Simulation summary

| formula | space group | theory | result |
|---|---|---|---|
| cubic Tl₃VSe₄ | I4̄3m | DFT-r2SCAN | density-of-states mass of the electrons 6.30 mₑ; density-of-states mass of the holes 6.85 mₑ; electrons' least distance to the next band, among the states near their edge 0.00 eV; electron mass in the lightest direction 2.14 mₑ; electron mass in the heaviest direction 2.14 mₑ; distance from the electrons' edge to the other spin's 0.00 eV |
| monoclinic Li₂ZrS₃ | C2/m | r2SCAN+rVV10 | density-of-states mass of the electrons 0.69 mₑ; density-of-states mass of the holes 2.97 mₑ; electrons' least distance to the next band, among the states near their edge 0.55 eV; electron mass in the lightest direction 0.43 mₑ; electron mass in the heaviest direction 1.53 mₑ; distance from the electrons' edge to the other spin's 0.00 eV |
| monoclinic CuAlP₂S₆ | P2₁/c | DFT-r2SCAN | density-of-states mass of the electrons 0.53 mₑ; density-of-states mass of the holes 2.65 mₑ; electrons' least distance to the next band, among the states near their edge 0.09 eV; electron mass in the lightest direction 0.36 mₑ; electron mass in the heaviest direction 1.43 mₑ; distance from the electrons' edge to the other spin's 0.00 eV |
| ZrMo2O8 | C2/c | r2SCAN+rVV10 | density-of-states mass of the electrons 2.16 mₑ; density-of-states mass of the holes 6.07 mₑ; electrons' least distance to the next band, among the states near their edge 0.11 eV; electron mass in the lightest direction 1.27 mₑ; electron mass in the heaviest direction 3.33 mₑ; distance from the electrons' edge to the other spin's 0.00 eV |
| orthorhombic strontium tetraborate | Pmn2₁ | a calculation of effective masses (r2SCAN on HSE06's structure, without spin-orbit coupling) | density-of-states mass of the electrons 1.46 mₑ; density-of-states mass of the holes 9.71 mₑ; mean hole mass 5.20 mₑ; electrons' least distance to the next band, among the states near their edge 0.31 eV; electron mass in the lightest direction 1.26 mₑ; electron mass in the heaviest direction 2.40 mₑ |
| tetragonal calcium selenate | I4₁/a | DFT-r2SCAN | density-of-states mass of the electrons 0.58 mₑ; density-of-states mass of the holes 17.39 mₑ; electrons' least distance to the next band, among the states near their edge 1.51 eV; electron mass in the lightest direction 0.57 mₑ; electron mass in the heaviest direction 0.65 mₑ; distance from the electrons' edge to the other spin's 0.00 eV |
| orthorhombic Al₄SiC₄ | Pnma | DFT-r2SCAN | density-of-states mass of the electrons 0.66 mₑ; density-of-states mass of the holes 2.84 mₑ; electrons' least distance to the next band, among the states near their edge 0.00 eV; electron mass in the lightest direction 0.26 mₑ; electron mass in the heaviest direction 0.55 mₑ; distance from the electrons' edge to the other spin's 0.00 eV |
| RbYCdS3 | Cmcm | r2SCAN+rVV10, without spin-orbit coupling, at 300 K | density-of-states mass of the electrons 1.03 mₑ; density-of-states mass of the holes 2.56 mₑ |